According to r2SCAN meta-GGA, Sn substituting for As (site 1 of 2) in In3As2Sb (P63mc) (1 in 12) has a substitutional energy of 1.27 eV. At the r²SCAN+rVV10+SOC level, I substituting for Te (next to 4 Tl and 2 Zr) in Tl4ZrTe4 (C2/m) (1 in 12) (remark: doubtful: it includes the strain energy of another functional's geometry) shows a substitutional energy of -0.29 eV. At the r2SCAN meta-GGA level, Mn at the Ir position (Mn_Ir) (next to 12 Ir) in RuIr7 (Fm-3m, no. 225) (1 in 28) shows a substitutional energy of -0.86 eV. According to HSE06 hybrid DFT, Pd at the Rh position (Pd_Rh) in ytterbium dirhodium disilicide (YbRh2Si2) (I4/mmm, no. 139) (1 in 10) has a substitutional energy of 0.85 eV. According to r²SCAN+rVV10, As at the Mg position (As_Mg) in magnesium monoxide (MgO) (Fm-3m, no. 225) (1 in 27) has a substitutional energy of 9.03 eV. At the rVV10 level, Ge at the O position (Ge_O) (site 5 of 5) in beta-divanadium pentoxide (1 in 20) shows a substitutional energy of 4.14 eV. At the r2SCAN meta-GGA level, Mg at the Ti position (Mg_Ti) in TiWRu3Co3 (P-4m2, no. 115) (1 in 4) shows a substitutional energy of 2.19 eV. According to SevenNet-0 (machine-learned potential), O at the N position (O_N) (site 3 of 8) in ordered In0.125Ga0.5Al0.375N (Pm, no. 6) (1 in 16) has a substitutional energy of -2.06 eV. At the HSE06 hybrid DFT level, Br at the S position (Br_S) (site 2 of 2) in Y4AgSeS2 (P2/m, no. 10) (1 in 8) shows a substitutional energy of 2.41 eV. According to HSE06 hybrid DFT, Mg at the In position (Mg_In) in LaCuIn (P31m, no. 157) (1 in 9) has a substitutional energy of 0.76 eV. At the MACE-MPA-0 (machine-learned potential) level, Ru at the Ni position (Ru_Ni) (next to 3 Ge, 3 Ni, 1 Pt and 3 Si) in Pt3Ni5Ge3Si5 (Cm, no. 8) (1 in 10) shows a substitutional energy of -0.11 eV. According to MACE-MPA-0 (machine-learned potential), Ge at the Ga position (Ge_Ga) (site 5 of 7) in ordered Ga0.875Al0.125Te0.5Se0.5 (P3m1, no. 156) (1 in 21) (remark: doubtful: it includes the strain energy of another functional's geometry) has a substitutional energy of 0.56 eV.